First-principles data

crystal	symmetry	system	functional	remark	highest phonon wavenumber at q = 0 (without LO–TO splitting) [1/cm]
Nb4N5	I4/m	+0.75% uniaxial strain along [100]	DFT (PBEsol)	without LO-TO splitting	670